Within HSE, a pair made of Si-site B and interstitial C (B_Si–C_i) in 4H-silicon carbide (4H polytype, charge 0, spin 1/2, on the hexagonal site of Si, about Cs symmetry, nucleus: C with 1 C at 1.52 Å and 3 Si at 1.86 to 1.99 Å, 1.52 Å from the atom with the most spin) is found to have a principal ¹³C hyperfine value (smallest in size) of -15.9 MHz, a principal ¹³C hyperfine value (middle in size) of -23.1 MHz, a principal ¹³C hyperfine value (largest in size) of -24.9 MHz and a core-polarization part of the isotropic ¹³C hyperfine coupling of 0.27 MHz.